Computed values

gas-phase dissociation WF5(OEt)⁺ → WF4(OEt)⁺ + F; ωB97M-V//ωB97X-D3(BJ) (remark: not checked against measurements; the ion is at best metastable); fragmentation energy at 0 K 1.92 eV
gas-phase dissociation SiMe2(OSiH3)⁺ → SiMe(OSiH3) + CH3⁺; ωB97M-V//ωB97X-D3(BJ) (remark: not checked against measurements); fragmentation energy at 0 K 5.99 eV